Crystal	System	Functional	Remark	Reaction energy (from the separated reactants to the adsorbed products) [eV]
pristine Ru(0001)	reaction Ti(NMe2)4 → Ti(NMe2)3* + NMe2* (Ti(NMe2)4 = tetrakis(dimethylamido)titanium) at a full inhibitor layer of (dimethylamino)trimethylsilane (bound by SiMe3(NMe2) → SiC5H14N* + ½ H2; 1.9 per nm²), surface cell area 1.57 nm²	optB88-vdW//r2SCAN+rVV10	not checked against measurements; the inhibitors move aside, over an unknown barrier	-0.06